Calculations on the dissociation of adsorbed CH₃OH into adsorbed CH₂OH and H on N(CH₃)₂-precovered Mo(321) (3.6 N(CH₃)₂ per nm²) (supercell area of 1.11 nm²) with harmonic transition-state theory on optB88-vdW//rev-vdW-DF2 (remark: the same calculation in rev-vdW-DF2 missed its lab check on clean surfaces' barriers) yield a log10 of the rate constant of the forward reaction in s⁻¹ at 200 °C of 4.4, a log10 of the rate constant of the forward reaction in s⁻¹ at 300 °C of 5.8, a log10 of the rate constant of the forward reaction in s⁻¹ at 400 °C of 6.8, a log10 k_b (s⁻¹ per site, unit coverages) at 300 °C of 4.1 and a log10 of the reactive uptake coefficient at 300 °C, excluding site blocking by the layer of -7.8.
With r²SCAN on HSE06 geometries, we obtain for the O_N–O_N complex in wurtzite AlN [#186] (charge -1, spin 1/2, about C1 symmetry, nucleus: O with 3 Al at 1.80 to 1.91 Å, part of the defect, 1.91 Å from the atom with the most spin) (remark: this charge is never the stable one) a ¹⁷O quadrupolar coupling constant C_Q of 2.83 MHz and a net unpaired spin inside the atomic Voronoi polyhedron of 0.023 electrons.
With PBE0-D3(BJ)/SMD//B3LYP-D4, we obtain for breaking of the Si–N bond in the SiCN model compound Si(CH₂SiH₃)(OH)₂-NHSiH₃ by the HO₂⁻ ion (its O–O bond remaining unbroken) under aqueous conditions (3 extra explicit H2O, [etchant] = 1 M, associative pathway) (remark: this method missed its lab check) a free energy of the product complex with respect to the isolated reactants at 25 °C of -17.3 kJ/mol.
With B3LYP-D4/C-PCM, we obtain for Si-Cl hydrolysis of Si(SiH₃)₃-Cl by H2O (halogen-etched Si cluster model, aqueous) (no further explicit waters, etchant at 1 mol/L, direct path with no adduct) (remark: this method missed its lab check) a Gibbs free energy rise ΔG (25 °C, between the two barrier-defining points of ωB97M-V) of 116.0 kJ/mol.
With rev-vdW-DF2, we obtain for Si in place of one Ti atom 2.2 Å below the TiN(100) surface (remark: this method missed its lab check on pure metals; run without spin, though it may be magnetic; reference state: run without spin, though it may be magnetic) a seg. energy (ref. like site at depth 4.2 Å, negative favors this site) of 0.15 eV.
With r2SCAN, we obtain for V-doped Ge (Fd-3m, 3.4×10²⁰ cm⁻³, 0.781 at.% substitutional V) (periodic neutral impurities, r2SCAN lattice of the undoped host) (remark: not checked against measurements) a calculated lattice-strain contribution to the doping-induced band gap change of -0.005 eV.
With PBEsol, we obtain for the band of the antisymmetric Si-N stretch of NH2 bonded to two Si (one mode per cell) at the reacting site before the step N-MoF5* + N2H4 → N-MoF4(NHNH2)* + HF (earlier: MoF6 binds at N-H and loses F as HF; one surface proton had also moved) on β-Si3N4(0001) with 6.0 NH2 and 6.0 NH per nm² (1.5 nm² cell) (remark: not checked against measurements; less sure, as it couples to atoms that were held) an I_IR per cell (E ⊥ surface) of 1.7 km/mol.
With rev-vdW-DF2, we obtain for the reaction CH3OH* → CH3* + OH* on Ru(10-15) precovered with 2.2 tmm per nm² (1.35 nm² cell, tmm: trimethylenemethane) (remark: this method missed its lab check on clean surfaces' barriers; the layer rearranges into a lower form than its reference; the layer has a lower arrangement that the search missed; counts from the reactant's rearranged layer; the search may have missed a lower arrangement of the layer) an E_TS − E_IS, with the adsorbed reactant as initial state of 1.41 eV.